{"formula": "WPtS3Se", "sg": "P3m1", "xc": "r2SCAN+rVV10", "bulk modulus B0 [GPa]": 48}